Calculated properties

When the HCOOH* + Cl* → HCOO* + HCl* step on the (0001) surface of Ru is calculated with r²SCAN+rVV10//rev-vdW-DF2 (remark: not checked against measurements), the reaction energy (each species adsorbed separately) is 0.95 eV.

When the gas-phase reaction of Pt(CH3)2(CO) with HCl giving the oxidative-addition product PtH(CH3)2Cl(CO) is calculated with ωB97X-D3(BJ) (remark: a species has a lower, rearranged form), the Cl-H distance (broken bond, in the product) is 3.68 Å, the Cl-H Mayer bond order (broken bond, in the product) is 0.06, the Pt-Cl distance (new bond in the product) is 2.34 Å, the Pt-Cl Mayer bond order (new bond in the product) is 0.72, the Pt-H distance (new bond in the product) is 1.53 Å and the Pt-H Mayer bond order (new bond in the product) is 0.82.

We ran PBEsol (partly with r²SCAN force constants) + T-matrix and Boltzmann transport on Mg on the Hf site (MgHf) in m-hafnium dioxide (charge state -2, free-carrier scattering neglected, defect concentration 1×10²⁰ cm⁻³, lattice parameters a < b < c) (remark: the same calculation in r2SCAN missed its lab check on dopants that give free carriers; the defect's scattering is probably a little low; the host's anharmonic force constants fit less well than usual) and found that its lattice thermal conductivity at 300 K (along a) is 10.8 W/(m K), its lattice thermal conductivity at 300 K (along b) is 12.4 W/(m K) and its lattice thermal conductivity at 300 K (perpendicular to a and b) is 9.50 W/(m K).

We ran r²SCAN ΔSCF on a Ti atom (bonded to 1 F at 1.92 Å and 5 N at 2.08 to 2.17 Å; bonded to the added F; in the electrode's outer plane) at F on O's site (1.9 Å into the amorphous HfO2 from the electrode's outer plane) in a stack of amorphous HfO2 between TiN(001) electrodes with 5.2 more O per nm² (remark: atoms' shifts narrowly missed their lab check; one small model of the interface; the stack has a lower, rebuilt form) and found that its core-level Ti 2p3/2 binding energy (from the Fermi level, calibrated to one measured line) is 455.97 eV and its core-level Ti 2p binding-energy shift (relative to the mean line inside the electrode without the defect) is 0.92 eV.

When an O atom (bonded to 2 Ga and 1 Zn; 2.65 Å from the defect) at an O vacancy (charge +2; the missing O was bonded to 1 Ga and 2 Zn; nearest metals Ga at 1.8 Å, Zn at 2.1 Å, Zn at 2.2 Å, Ga at 3.2 Å and Zn at 3.5 Å) in gallium zinc oxide (amorphous, 1 Ga per 1 Zn) is calculated with HSE06 on r²SCAN geometries (remark: such values missed their lab check; a learned potential made the glass), the quadrupole coupling C_Q of ¹⁷O is 5.19 MHz.

We ran GGA-PBEsol on the band of the Ge-H stretch of GeH2 bonded to two Si (the lower in wavenumber of 2 such; one mode per cell) at the reacting site before the step Cl* + H* → HCl(g) (with one atom from each of two neighbouring top atoms that aren't dimerised (GeH-Cl and GeH-H); each site atom also has an outer H) on otherwise hydrogen-saturated 2×1 silicon (001) surface (cell area 2.4 nm²) (remark: not checked against measurements) and found that its infrared intensity (per cell, field normal to the surface) is 4.4 km/mol.

We ran GGA-PBEsol on rock-salt ScP (space group Fm-3m) (r2SCAN structure) and found that its mean Fermi velocity is 7.27 ×10⁵ m/s.

When Na on the Ga site (NaGa) in wurtzite gallium(III) nitride (charge 0, spin 1, about Cs symmetry, nucleus: Ga with 4 N at 1.93 to 1.94 Å, 1.94 Å from the atom with the most spin, mean of 2 alike, the higher in isotropic coupling's size of 2 such) is calculated with PBEsol on HSE06 geometries, the quadrupole coupling eQVzz/h of ⁶⁹Ga is 10.1 MHz and the net spin on the atom (in its Voronoi cell) is -0.002 electrons.

When Co(acac)3 adsorbed on Al/Co-terminated CoAl(110) (acac: acetylacetonate) is calculated with detailed balance with unit sticking on rev-vdW-DF2 (remark: this method missed its lab check on binding energies), the log10 of the desorption rate constant in s⁻¹ (200 °C) is -1.8, the log10 of the desorption rate constant in s⁻¹ (300 °C) is 2.5 and the log10 of the desorption rate constant in s⁻¹ (400 °C) is 5.5.

When the nitrogen–oxygen-vacancy complex in the vicinity of the Si(001)–HfO2 interface (0.3 Å into the amorphous HfO2 from interface 1, the upper (001) face of Si against HfO2) is calculated with HSE (remark: one site in one model; the defect moves or rebonds away from this site; a nearby site is lower; includes a wider rearrangement of the stack; not checked against measurements), the passivation reaction energy (negative if exothermic) exchanging atoms with N2 molecules (Fermi level at mid-gap of Si) is -1.85 eV and the passivation reaction energy (negative if exothermic) from NH3, releasing 3/2 H2 (Fermi level at mid-gap of Si) is -0.74 eV.

When the band of the antisymmetric N-H stretch of weakly hydrogen-bonded NH2 bonded to Si (3 modes per cell) at the reacting site before the step N-H* + Hf(OMe)4 → N-Hf(OMe)3* + MeOH on (0001) surface of β-Si3N4 bearing 6.0 NH2 and 6.0 NH per square nanometer (cell area 1.5 nm²) is calculated with GGA-PBEsol (remark: not checked against measurements), the infrared intensity (per cell, field normal to the surface) is 23 km/mol.

We ran r²SCAN-D4//ωB97X-D3(BJ) on the process MoSCl(g) + e⁻ → MoS(g) + Cl⁺(g) + 2e⁻ (remark: not checked against measurements) and found that its thermochemical threshold energy at 0 K is 17.49 eV.

We ran r²SCAN on an O atom (bonded to 1 In, 1 Ga and 1 Zn at 1.96 to 2.03 Å) in low-density amorphous structure of InGaZnO4 at 5.24 grams per cubic centimetre (pristine, quenched model 2) (remark: such values missed their lab check; a learned potential made the glass) and found that its quadrupole coupling C_Q of ¹⁷O is -3.78 MHz and its field-gradient asymmetry η is 0.47.

We ran HSE on substitutional S (SGe) in diamond-cubic germanium (remark: a charge may not be stable; this method missed its lab check) and found that its highest stable charge is 2 e.

When one N atom on free-standing pristine monolayer 1H-WS2 is calculated with RPBE-D3(0) on r²SCAN+rVV10 geometries (remark: r2SCAN+rVV10 missed the one such barrier measured; bonds of the sheet break open; partly strain, at r2SCAN+rVV10's lattice constant), the energy relative to the free atom (at the transition state for passing through) is 0.46 eV and the energy relative to ½ N2 (at the transition state for passing through) is 5.49 eV.

When the reaction Si-O + HF → Si-F + H-O of one molecule with one Si-O bond in a-SiO2 (normal density, bond-switching model) (one bond selected for low ETS, r = 1.62 Å, CN(attacked Si) = 4 O, CN(leaving O) = 2 Si, θ(Si–O–Si) = 122°) is calculated with PBE0-D3(BJ) on r²SCAN+rVV10 geometries (remark: the glass is a bond-switching model; the attacked bond doesn't fully break), the calculated gap of the cell at Γ (at the transition state) is 8.23 eV and the calculated gap of the cell at Γ (in the product) is 8.07 eV.